{"compound": "CeCr2Si2C", "space_group": "P4/mmm", "method": "r²SCAN", "D_calc [g/cc]": 6.06, "formation energy with respect to competing phases [meV/atom]": -36, "E_coh per atom [eV/atom]": 5.09, "DOS at the Fermi level [per eV per atom]": 0.75}